Calculated properties

Calculations on the (11-20) surface of MgZnO2 (space group P3m1) (9.8 Å film) with HSE06@PBE yield an ionization potential of 7.2 eV.
With DFT-PBEsol, we obtain for C2 Hf3 N3 Si1 Zr3 (010) (space group #8) (10.0 Å thin film) a density of states within about 0.2 eV of the Fermi level of 0.372 states/eV per atom.
Calculations on C3 Hf1 Nb1 Ti1 (space group #156) with DFT-PBE yield a density of states within about 0.4 eV of the Fermi level of 0.259 states/eV per atom.
With DFT-PBEsol, we obtain for the Sc_{Ta} defect in L12 TaCo3 (1 out of 8) a substitution energy of 0.8 eV.